Simulation summary

Mo [No. 229], pair of boron and hydrogen interstitials, pair at 2.51 Å in a cell of 108 lattice sites, bridged by 2 host atoms, 6 Mo in the first shell of B, 4 in that of H by r²SCAN (remark: not checked against measurements) => Eb (positive if bound) 0.067 eV